DFT results

With PET-MAD-S 1.6 (machine-learned potential), we obtain for neutral antisite antimony on the bismuth sublattice (site 1 of 2) in GeBi2Sb2Te7 [P3m1] (36-atom simulation cell, with respect to the elemental phases) (remark: doubtful: it includes the strain energy of another functional's geometry) a defect formation enthalpy ΔHf of 0.3 eV.
Calculations on a neutral vacancy on the phosphorus sublattice in AlB3P2Sb2 [Cmm2] (32-atom simulation cell, with respect to the elemental phases) with r2SCAN+D4 (remark: doubtful: it includes the strain energy of another functional's geometry) yield a defect formation enthalpy ΔHf of 0.9 eV.
With r²SCAN, we obtain for a neutral vacancy on the germanium sublattice (site 2 of 4) in Sn2Si5Ge7 [Imm2] (28-atom simulation cell, with respect to the elemental phases) a defect formation enthalpy ΔHf of 2.3 eV.
Calculations on a neutral Si-on-C antisite (site 1 of 2) in Si6GeC5 [P31m] (36-atom cell, from the pure elements) with SevenNet-l3i5+D3(BJ) (machine-learned potential) yield a defect formation enthalpy ΔHf of 2.9 eV.
Calculations on a neutral vacancy on the oxygen sublattice (site 3 of 3) in Ge3SiO8 [Immm] (36-atom simulation cell, with respect to the elemental phases) with r²SCAN yield a defect formation enthalpy ΔHf of 5.1 eV.
Calculations on neutral oxygen in an interstitial position in ZrWCS [P-6m2] (32-atom simulation cell, with respect to the elemental phases) with PBEsol yield a defect formation enthalpy ΔHf of -0.9 eV.
With PBEsol, we obtain for a neutral vacancy on the fluorine sublattice in CaF2 [Fm-3m] (supercell size: 24 atoms, chemical potential limit: F-rich) a defect formation enthalpy ΔHf of 6.6 eV.
With PET-OMat-S (machine-learned potential), we obtain for a neutral Sc vacancy (site 1 of 2) in Sc3AlN4 [R-3m] (32-atom cell, from the pure elements) a defect formation enthalpy ΔHf of 9.3 eV.